DFT results

rev-vdW-DF2 predicts that the (100) facet of orthorhombic ZrPd2Cu (space group Pmmn, no. 59) (9.1 Å thick) has a density of states within about 0.2 eV of the Fermi level of 0.548 states/eV per atom.
LDA+SOC gives Na(Mg) in AlB2-type MgB2 (space group P6/mmm, no. 191) (1 of 8 replaced) a density of states within about 0.4 eV of the Fermi level of 0.233 states/eV per atom.
DFT (r2SCAN) predicts that the (10-10) facet of trigonal CdCo2F6 (space group P-31m, no. 162) (13.4 Å thick) (remark: doubtful: the cell isn't fully relaxed) has an ionization potential of 5.31 eV.
r2SCAN-L predicts that Ni(Al) (next to 9 Al and 5 Ru) in tetragonal Ru2Al3 (space group I4/mmm, no. 139) (1 of 27 replaced) (remark: doubtful: it includes the strain energy of another functional's geometry) has a substitution energy of 1.58 eV.
SevenNet-l3i5 (machine-learned potential) predicts that triclinic HfZrMoO6 (space group P1, no. 1) has a volume of 11.6 Å³/atom.
hybrid DFT (HSE06) gives the (10-10) surface of PtAg (space group P-3m1) (9.6 Å film) a computed band gap of 0.00 eV.
optPBE-vdW predicts that orthorhombic ordered Hg0.2Zn0.8S0.2Te0.8 (space group F222, no. 22) has an onset of strong absorption (10 per μm) of 1.513 eV, a reflectance at 589 nm of 33.38 %, a refractive index at 589 nm of 3.527, an extinction coefficient at 589 nm of 0.827, a refractive index at 193 nm of 1.386 and an extinction coefficient at 193 nm of 2.239.
PET-OMat-S (machine-learned potential) predicts that tetragonal Au4Ag5 (space group I4/mmm, no. 139) has a shear modulus (Hill average) of 22.60 GPa, a Young's modulus (Hill average) of 63.36 GPa, an elastic constant C11 of 145.8 GPa, an elastic constant C12 of 80.11 GPa, an elastic constant C13 of 98.40 GPa and an elastic constant C33 of 124.3 GPa.
HISS gives tetragonal Ti2Pt2NiCuAl2 (space group P-4m2, no. 115) a density of states within about 0.4 eV of the Fermi level of 0.366 states/eV per atom.
DFT (LDA) predicts that La(i)^{0} in hexagonal LaPtSb (space group P6_3mc, no. 186) (24-atom cell, μi = μi(pure element)) (remark: doubtful: it includes the strain energy of another functional's geometry) has a formation energy of 1.85 eV.
r2SCAN+SOC predicts that Ta substituting for Nb in TiNbRu2 (space group P4/mmm) (1 in 8) (remark: doubtful: the cells may differ in a second way, such as a distortion that only some of them made, so their differences needn't come from the stated change) has a density of states within about 0.4 eV of the Fermi level of 0.710 states/eV per atom.
hybrid DFT (HSE06) gives V(In)^{0} in tetragonal BaMg2AgIn (space group I4mm, no. 107) (45-atom cell, μi = μi(pure element)) (remark: doubtful: it includes the strain energy of another functional's geometry) a formation energy of 0.73 eV.